{"formula": "cubic GaAs", "case": "Sn–Se defect pair (Sn_Ga–Se_As), charge 0, atom: Se with 3 Ga at 2.46 Å and 1 Sn at 3.17 Å, part of the defect", "xc": "HSE06 ΔSCF on r2SCAN geometries", "remark": "such values missed their lab check, which had only other elements; one k-point can split like atoms by about 0.3 eV", "core-level Se 3d binding-energy shift (relative to Se on As's site at charge +1) [eV]": -1.21}
{"formula": "zinc-blende ZnSe", "sg": "F-43m, cubic", "case": "zinc–selenium divacancy (V_Zn–V_Se), charge -2, atom: Se with 3 Zn at 2.38 to 2.39 Å, 2.3 Å from the defect", "xc": "HSE06 ΔSCF on r2SCAN geometries", "remark": "such values missed their lab check, which had only other elements", "core-level Se 3d binding-energy shift (relative to the perfect crystal) [eV]": -1.38}